Simulation summary

[MACE-MPA-0 (machine-learned potential)] Ag4Al7 (P1), Li substituting for Ag (site 2 of 4), 1 in 12 (remark: doubtful): substitutional energy = -0.51 eV
[r2SCAN] NbWSe3Te (P3m1), Br substituting for Te (site 2 of 2), 1 in 6 (remark: doubtful: it includes the strain energy of another functional's geometry): substitutional energy = 0.14 eV